Sc3RhO6 [R-3] by r2SCAN shifted to the HSE06 gap => lowest photon energy with direct absorption coefficient α_dir ≥ 1 μm⁻¹ 4.02 eV, computed E_onset − Eg 0.17 eV, lowest photon energy with direct absorption coefficient α_dir ≥ 10 μm⁻¹ 4.67 eV, optical absorption coefficient for vertical transitions at a wavelength of 589 nm 0.00 per μm, ideal solar cell efficiency for a 0.5 μm thick absorber with direct absorption only 0.0 %